Computed values

We ran r2SCAN on Tc2BaO8 [C2/m, no. 12] and found that its ⟨V_Bader⟩(Ba) is 24.4 Å^3, its ⟨V_Bader⟩(Tc) is 10.9 Å^3 and its ⟨V_Bader⟩(O) is 16.7 Å^3.

When RhRuLa2P2O2 [P-4m2, no. 115] is calculated with r2SCAN, the ⟨V_Bader⟩(La) is 19.3 Å^3, the ⟨V_Bader⟩(Ru) is 17.1 Å^3, the ⟨V_Bader⟩(Rh) is 17.2 Å^3, the ⟨V_Bader⟩(P) is 19.8 Å^3 and the ⟨V_Bader⟩(O) is 13.2 Å^3.